Compound; Symmetry; Case; Theory; Result
orthorhombic Al1 As6 In6 P1; #44; -; HSE06; "calculated largest energy gap near the Fermi level 0.722 eV; calculated E_gap (HOMO-LUMO) 0.722 eV"
tetragonal HfNi₂Si₂ (hafnium nickel silicide); #139; iron at the silicon position (FeSi), on 1 of 10 sublattice sites; HSE06; "N(E) within ~0.4 eV of E_F 0.337 states/eV per atom; spin polarization around the Fermi energy -8.88 %; total magnetic moment per cell 6.818 Bohr magnetons; largest single-site spin moment (m_max) 3.269 Bohr magnetons"
monoclinic Nb-Rh compound Nb₃Rh₇; #12; -; r2SCAN; formation energy -0.54 eV atom⁻¹
rhombohedral Sc-Ir-Cu-In compound Sc₄IrCu₂In; #166; neutral vacancy on the indium sublattice (VIn), 32 atoms per supercell; r2SCAN+D3(BJ); N(E) within ~0.4 eV of E_F 0.614 states/eV per atom